Computed values

Q: What does MACE-MPA-0 (machine-learned potential) give for Ge3 O8 Ti1 [P-43m]?
A: The formation energy from the elements is -1.69 eV per atom.

Q: What does LAK give for Mo1 Nb3 Si8 [P2/m] (remark: doubtful: it includes the strain energy of another functional's geometry)?
A: The formation energy from the elements is -0.32 eV per atom.